Computed values

Crystal & Symmetry & Theory & Remark & Result \\
\hline
NiAl$_2$TeO$_6$ & C2/c & r2SCAN+U & - & energy above the hull (EAH) 70 meV/atom; mass density 4.89 g/cm3; E$_{form}$ (SOC) -2.239 eV atom⁻¹ \\
Y4InCBi & Cmcm & r2SCAN meta-GGA & - & V$_{zz}$(In) -4.34 ×10²¹ V/m²; EFG asymmetry (In) 0.02; In quadrupolar coupling magnitude 81.0 MHz; highest zero-field quadrupole resonance frequency of the In nuclei 13.5 MHz; V$_{zz}$(C) 0.95 ×10²¹ V/m²; EFG asymmetry (C) 0.10 \\
rubidium fluoride RbF$_2$ & I4/mmm & r2SCAN shifted to the HSE06 gap & - & calculated E$_{onset}$ − E$_g$ 0.02 eV; photon energy at which the direct absorption coefficient reaches 10 μm⁻¹ 4.88 eV; direct optical absorption coefficient α at λ = 589 nm 0.00 per μm; ideal solar cell efficiency for a 0.5 μm thick absorber with direct absorption only 0.0 % \\
BaSrIn & I4mm & r2SCAN meta-GGA & - & 450 nm reflectance 41 %; 550 nm reflectance 51 %; 633 nm reflectance 57 %; 650 nm reflectance 58 % \\
intermetallic Sr$_3$Pt$_7$Zn$_2$ & R-3m & r2SCAN meta-GGA & - & hyperbolic bandwidth 0.00 eV; average interband contribution to Im(ε) in the 800–2500 nm range 38 \\
Ca3YAs3 & P213 & r2SCAN meta-GGA & - & minimum Y–As interatomic distance 2.86 Å; minimum Ca–As interatomic distance 2.93 Å \\
BaSn(AsO$_4$)$_2$ & P-3 & r2SCAN meta-GGA & - & energy above the hull (EAH) 14 meV/atom; atomisation energy per atom 4.72 eV atom⁻¹; mass density 5.02 g/cm3; E$_{form}$ (SOC) -1.903 eV atom⁻¹ \\
Ba$_2$TeSe & R3m & r2SCAN+rVV10 & - & ab-plane effective electron mass 0.48 m0; electron effective mass m$_e$* along the c direction 0.63 m0 \\
L10 CoPt & P4/mmm & r2SCAN meta-GGA & - & real permittivity ε′ at 633 nm -6.8; imaginary dielectric function ε$_2$(633 nm) 29 \\
intermetallic ScPdAuGa & F-43m & r2SCAN meta-GGA & - & Ga 4s orbital occupancy per atom 1.3; centre of gravity of the occupied Ga 4s states with respect to the Fermi energy -6.92 eV; Ga 4p orbital occupancy per atom 2.6; centre of gravity of the occupied Ga 4p states with respect to the Fermi energy -3.38 eV \\
Sr$_4$GeP & P4/mmm & r2SCAN meta-GGA & metallic, and in good metals electrons carry most of the heat & ratio of bulk modulus to shear modulus 1.72; longitudinal sound velocity 4.07 km s⁻¹; transverse acoustic velocity 2.33 km s⁻¹; mean sound velocity v$_m$ 2.59 km s⁻¹; Debye temperature (Θ$_D$) 237 K; amorphous limit of the lattice thermal conductivity 0.46 W/mK \\
barium magnesium fluoride Ba$_4$Mg$_6$F$_{19}$ & I23 & r2SCAN meta-GGA & - & Bader volume averaged over Ba sites 25.9 Å^3; Bader volume averaged over Mg sites 4.4 Å^3; Bader volume averaged over F sites 15.4 Å^3 \\
intermetallic Li$_4$PdCd & Cmcm & r2SCAN meta-GGA & - & V$_{zz}$(Pd) -5.82 ×10²¹ V/m²; EFG asymmetry (Pd) 0.19; Pd quadrupolar coupling magnitude 92.8 MHz; highest zero-field quadrupole resonance frequency of the Pd nuclei 27.6 MHz; V$_{zz}$(Cd) -12.5 ×10²¹ V/m²; EFG asymmetry (Cd) 0.02 \\
Cu$_2$Mg$_3$(AsO$_4$)$_3$ & C2/c & r2SCAN shifted to the HSE06 gap & - & refractive index n (λ → ∞) 1.75; high-frequency dielectric constant 3.06; n at 589 nm 1.78; long-wavelength Δn 0.060; birefringence Δn at 589 nm 0.070; photon energy at which the direct absorption coefficient reaches 1 μm⁻¹ 3.06 eV \\
CsZn4Sb3O12 & R3 & r2SCAN meta-GGA & - & hole effective mass m$_h$* in the (001) plane 5.0 m0; hole effective mass along the c axis 14 m0 \\
intermetallic CaCuAl & Pnma & r2SCAN meta-GGA & - & DOS at the Fermi level 0.30 per eV per atom \\
lead tantalum oxide PbTa$_4$O$_{11}$ & R32 & r2SCAN meta-GGA & - & Pb 6s orbital occupancy per atom 1.9; lead 6s band centre (filled states only, valence band top at zero) -4.81 eV; Pb 6p orbital occupancy per atom 0.7; lead 6p band centre (filled states only, valence band top at zero) -3.00 eV; Ta 5d orbital occupancy per atom 2.3; tantalum 5d band centre (filled states only, valence band top at zero) -3.85 eV \\
Yb(OH)$_2$Cl & Pnma & r2SCAN+rVV10 & - & V$_{zz}$(Cl) -5.03 ×10²¹ V/m²; EFG asymmetry (Cl) 0.48; Cl quadrupolar coupling magnitude 9.94 MHz; highest zero-field quadrupole resonance frequency of the Cl nuclei 5.16 MHz \\
C22H12N6NiS4 & P-1 & r2SCAN+rVV10 & - & Ni 3d orbital occupancy per atom 8.6; nickel 3d band centre (filled states only, valence band top at zero) -2.19 eV; C 2p orbital occupancy per atom 2.5; carbon 2p band centre (filled states only, valence band top at zero) -5.94 eV; N 2p orbital occupancy per atom 3.4; nitrogen 2p band centre (filled states only, valence band top at zero) -5.15 eV \\
lithium iridium fluoride LiIrF$_6$ & R-3 & r2SCAN meta-GGA & - & C$_{11}$ 37.3 GPa; C$_{12}$ 2.2 GPa; C$_{13}$ 16.8 GPa; C$_{33}$ 60.3 GPa; C$_{44}$ 20.8 GPa; C$_{14}$ -6.4 GPa \\
intermetallic V$_2$Ir$_3$Pt$_3$ & Pm & r2SCAN meta-GGA & - & net spin moment 0.08 μ_B/atom \\
LaY4Cu5 & P4/mmm & r2SCAN meta-GGA & - & ΔE$_f$ -0.20 eV atom⁻¹ \\
intermetallic Ba$_8$NiAu$_3$ & C222 & r2SCAN meta-GGA & - & product of resistivity and electron mean free path along the least favourable axis 41.3 ×10⁻¹⁶ Ω m² \\
Tl$_2$PuO$_2$F$_4$ & C2/m & r2SCAN meta-GGA & - & b-axis hole effective mass 26 m0 \\
intermetallic CaPt$_3$Ga$_2$ & P6/mmm & r2SCAN meta-GGA & - & product of resistivity and electron mean free path along the least favourable axis 39.8 ×10⁻¹⁶ Ω m² \\
cesium gold chloride Cs$_2$AuCl$_5$ & I4mm & r2SCAN+rVV10 & - & volume 32.4 Å3/atom \\
Rb$_4$P$_2$O$_7$ & P6$_3$/mmc & r2SCAN meta-GGA & - & mean net atomic charge of Rb from Bader analysis 0.88 e; mean net atomic charge of P from Bader analysis 3.86 e; mean net atomic charge of O from Bader analysis -1.61 e \\
Sc$_5$BSe$_4$ & I4/m & r2SCAN meta-GGA & - & product of resistivity and electron mean free path along the least favourable axis 22.0 ×10⁻¹⁶ Ω m² \\
C$_6$H$_{15}$Cl$_3$N$_3$Sc & P2$_1$/m & r2SCAN+rVV10 shifted to the HSE06 gap & - & photon energy at which the direct absorption coefficient reaches 1 μm⁻¹ 6.09 eV; calculated E$_{onset}$ − E$_g$ 0.07 eV; photon energy at which the direct absorption coefficient reaches 10 μm⁻¹ 6.34 eV; direct optical absorption coefficient α at λ = 589 nm 0.00 per μm; ideal solar cell efficiency for a 0.5 μm thick absorber with direct absorption only 0.0 % \\
intermetallic La$_2$Pd$_3$Ga$_4$Al & P-4m2 & r2SCAN meta-GGA & - & Bader volume averaged over La sites 22.1 Å^3; Bader volume averaged over Pd sites 22.4 Å^3; Bader volume averaged over Ga sites 18.4 Å^3; Bader volume averaged over Al sites 12.7 Å^3 \\
Nb3Ag & Cmmm & r2SCAN meta-GGA & - & Nb 4d orbital occupancy per atom 4.3; centre of gravity of the occupied Nb 4d states with respect to the Fermi energy -1.82 eV; Ag 4d orbital occupancy per atom 9.7; centre of gravity of the occupied Ag 4d states with respect to the Fermi energy -5.20 eV \\
LaSc2Ni9 & P63/mmc & r2SCAN meta-GGA & - & DOS at the Fermi level 0.87 per eV per atom \\